| Compound | Case | Theory | Remark | ΔE_rxn to the separated products [eV] |
|---|---|---|---|---|
| a-HfO2 slab with 6.7 surface OH per nm² | reaction OctPO3H2* → OctPO3H2 at a full inhibitor layer of octylphosphonic acid (bound by OctPO3H2 + OH* → PC8H17O3* + H* + H2O; 5.0 per nm²), 1.19 nm² of surface per supercell | r2SCAN+rVV10 | this method missed its lab check on layers' densities and losses; one patch of a glass that a learned potential made | 2.42 |